First-principles data

According to hybrid DFT (HSE06), Cu replacing Zn in LN-type ZnTiO3 (1 of 8 replaced) (remark: doubtful) has a calculated width of the largest electronic gap close to E_F of 3.401 eV. When undoped ZnTiO3 (R-3) is measured, the band gap is 3.1 eV. At the DFT (r2SCAN) level, Sb replacing S (site 3 of 3) in Pb6S5Se (#47) (1 of 10 replaced) shows a cell parameter a of 4.267 angstrom, a lattice constant b of 6.008 angstrom, a lattice constant c of 12.87 angstrom, a mean distance between the dopant and its 6 nearest neighbours of 3.102 angstrom and a volumetric strain based on volume per atom of 1.363 %. At the hybrid DFT (HSE06) level, Br replacing O (next to 1 Fe) in K2NaFeO3 (#67) (1 of 12 replaced) shows a substitution energy of 1.19 eV. At the DFT (r2SCAN) level, Ti4WCo3 (#123) shows a ΔH_f of -0.20 eV atom⁻¹. At the r2SCAN+D3(BJ) level, NbMo8 (110) (#139) (slab thickness = 20.0 Å) shows a γ_surf of 3.59 J m⁻². At the hybrid DFT (HSE06) level, neutral interstitial Cu in Pb6SnS7 (#71) (cell size N_atoms = 28) shows a calculated width of the largest electronic gap close to E_F of 0.587 eV and a calculated energy of the lowest unoccupied state relative to the highest occupied state of 0.000 eV. At the hybrid DFT (HSE06) level, a neutral Ga-site vacancy (site 1 of 3) in Y2IrNi3Ga4 (#115) (cell size N_atoms = 30) shows a density of states within about 0.4 eV of the Fermi energy of 0.416 states/eV per atom. According to r2SCAN+rVV10, PtNi7Ge8 (#8) has a density of states within about 0.4 eV of the Fermi energy of 0.304 states/eV per atom. At the DFT (PBEsol) level, Mn substituting for Sc (site 2 of 2) in Y3ScO6 (R-3) (1 in 4) (remark: doubtful: two programs disagree under PBEsol) shows a substitution energy of 6.19 eV. According to BEEF-vdW, the (101) surface of ZrCo2Ni4 (I4/mmm) (11.0 Å film) has a magnetic moment of 0.59 μ_B/atom. According to hybrid DFT (HSE06), Si replacing Bi in Ag2SnBiTe4 (#10) (1 of 4 replaced) (remark: doubtful) has a density of states within about 0.4 eV of the Fermi energy of 0.228 states/eV per atom. According to LAK, LaPt4Pd (#191) has a density of states within about 0.4 eV of the Fermi energy of 0.627 states/eV per atom. According to DFT (PBEsol), a slab cut parallel to the (100) plane of AuAg4In (~13 Å thick, indexed on the ordered crystal's axes, outermost Ag replaced by Pd) (remark: doubtful) has a density of states within about 0.2 eV of the Fermi energy of 0.311 states/eV per atom. At the DFT (r2SCAN) level, Se replacing Te (next to 3 Cd and 1 Hg) in MgCd2Hg4Te7 (#8) (1 of 21 replaced) shows a cell parameter a of 20.10 angstrom, a lattice constant b of 4.629 angstrom, a lattice constant c of 11.30 angstrom, a mean distance between the dopant and its 4 nearest neighbours of 2.697 angstrom and a volumetric strain based on volume per atom of -0.920 %. According to HSE03, neutral antisite Au on the Sb sublattice (site 3 of 3) in Au5Sb3 (#25) (cell size N_atoms = 32) (remark: doubtful) has a density of states within about 0.4 eV of the Fermi energy of 0.286 states/eV per atom. At the DFT (r2SCAN) level, a slab cut parallel to the (101) plane of WRh3Al2 (approximately 11 Å in thickness, {301}-oriented in the parent tetragonal frame, titanium in place of the outermost aluminum) shows a WF of 3.70 eV. At the r2SCAN+rVV10 level, Sr3Pd4Bi2Sb2 (#164) shows a density of states within about 0.4 eV of the Fermi energy of 0.326 states/eV per atom. At the DFT (PBEsol) level, Co2CuSn4 (R-3m) shows a frequency of the lowest Γ-point optical mode (negative values denote imaginary frequencies) of 82.79 cm-1. According to DFT (PBEsol), Sc2Ag3 (110) (#139) (slab thickness = 4.9 Å) has a density of states within about 0.2 eV of the Fermi energy of 0.924 states/eV per atom. According to DFT (PBEsol), In substituting for Sn in CaZnSn (P63mc) (1 in 8) has a density of states within about 0.4 eV of the Fermi energy of 0.176 states/eV per atom. At the DFT (r2SCAN) level, the (001) surface of MgNb2S4 (Pnnm) (6.7 Å film) shows a valence band maximum below the vacuum level of 4.19 eV. According to DFT (r2SCAN), a free-standing 2D crystal of Ge2Si10H3 (Br substitution at the outermost H sites) has an E_vac − E_CBM of 4.66 eV. At the DFT (PBEsol) level, Ca replacing Y in Mg3Y3PdGa2 (#157) (1 of 9 replaced) shows a substitution energy of 0.67 eV. At the r2SCAN+rVV10 level, a free-standing 2D crystal of SiC (#160) (N = 2 layers) shows an electron band mass of 0.52 m_0.